DFT results

Cd3Hg3S4Se2 (P1), 1 + 1 superlattice
functional: HSE06
calculated band gap E_g: 0.90 eV

CdHgS2 (R3m)
functional: mBJ
hole effective mass m_h* harmonically averaged over directions: 0.378 m_e

MgAs2 (I4122)
functional: PBEsol
elastic constant C33: 85.70 GPa
elastic constant C44: 22.46 GPa
Hill-averaged Poisson ratio: 0.325

SnZnTe2 (P63mc)
functional: r²SCAN+rVV10
unit cell dimension a: 4.254 Å
c-axis length: 16.92 Å
ρ_calc: 5.500 g/cm^3
average nearest-neighbor distance: 2.702 Å
Zn–neighbour distance averaged over the 4 closest atoms: 2.615 Å

YCu4In (F-43m)
functional: MS-B86bl
remark: doubtful: it includes the strain energy of another functional's geometry
formation energy: -0.31 eV atom⁻¹

Hf4Fe3Ir (P4/mmm)
functional: PBEsol
elastic constant C44: 67.50 GPa
highest zone-center phonon frequency of the computed cell: 225.4 cm-1
Hill-averaged Poisson ratio: 0.352
isotropic aggregate V_P: 4.373 km s⁻¹
polycrystalline shear wave velocity: 2.087 km s⁻¹
Debye temperature derived from elastic moduli: 280.4 K

Pb2SeS (P4/mmm), 1 + 1 superlattice
functional: PBEsol
bulk modulus: 57 GPa

Mg2ZnAs2 (P3m1)
functional: r²SCAN+D3(BJ)
strong-absorption onset (α = 10 μm⁻¹): 2.318 eV
R(589 nm): 36.24 %
refractive index at a wavelength of 589 nm: 4.016
absorption index k at 589 nm: 0.182
refractive index at a wavelength of 193 nm: 1.225
absorption index k at 193 nm: 2.652

KAuAl2O4 (P-3m1), 2 + 2 superlattice
functional: PBEsol
electron band mass: 0.66 m_e

BaPb2 (P-3m1)
functional: vdW-DF2
elastic constant C44: 17.24 GPa
Hill-averaged Poisson ratio: 0.290
isotropic aggregate V_P: 2.406 km s⁻¹
polycrystalline shear wave velocity: 1.309 km s⁻¹
Debye temperature derived from elastic moduli: 124.6 K

GdInAl2 (P4/mmm)
functional: PBEsol
formation energy: -0.43 eV atom⁻¹

K2ZrTiO6 (P2/m), 2 + 2 superlattice
functional: r2SCAN
remark: doubtful
hole effective mass m_h* harmonically averaged over directions: 4.227 m_e

Ag2SnAsP (P2/c), 2 + 2 superlattice
functional: r2SCAN
V/N: 20.6 A^3/atom

Na2SrCaSb2 (P-4m2), 4 + 4 superlattice
functional: PBEsol
V/N: 34.3 A^3/atom

Nb2V2Pt (P2/m), 1 + 1 superlattice
functional: PBEsol
D(E) averaged from about 0.4 eV below to about 0.4 eV above E_F: 1.147 states/eV per atom

LaYScGaC (Pmmm), 1 + 1 superlattice
functional: HSE06
D(E) averaged from about 0.4 eV below to about 0.4 eV above E_F: 0.287 states/eV per atom

LaNiSnGe (Cmcm)
functional: revTPSS
D(E) averaged from about 0.4 eV below to about 0.4 eV above E_F: 0.435 states/eV per atom

BaCaAg (Cmcm)
functional: r2SCAN
D(E) averaged from about 0.4 eV below to about 0.4 eV above E_F: 0.906 states/eV per atom

3R-niobium disulfide
functional: LDA
remark: doubtful: it includes the strain energy of another functional's geometry
formation energy: -1.33 eV atom⁻¹
expt.: NbS2 (phase not stated): formation enthalpy = -356 kJ/mol (298.15 K)

Sc3Ru2Co (Cmmm)
functional: HISS
D(E) averaged from about 0.4 eV below to about 0.4 eV above E_F: 0.423 states/eV per atom

TiNiIn (P63/mmc)
functional: MACE-MPA-0 (machine-learned potential)
bulk modulus: 126 GPa

rocksalt vanadium carbide
functional: PBEsol+DMFT
largest local d moment surviving at long times in the paramagnet: 0.120 μB
largest unscreened (instantaneous) d-shell local moment: 1.723 μB
mass enhancement factor: 1.179

ZrNbC (P-3m1), 2 + 2 superlattice
functional: r2SCAN
formation energy: -0.66 eV atom⁻¹

rutile TiO2 (P42/mnm)
functional: WC
calculated band gap E_g: 1.89 eV
expt.: band gap = 3.05 eV (rutile, approximate)